Calculated properties

Zn<sub>2</sub>SrNa<sub>2</sub>O<sub>4</sub> (C2/m) by r2SCAN meta-GGA → average QTAIM atomic volume of Na 9.3 Å³, average QTAIM atomic volume of Sr 15.9 Å³, average QTAIM atomic volume of Zn 13.6 Å³, average QTAIM atomic volume of O 17.1 Å³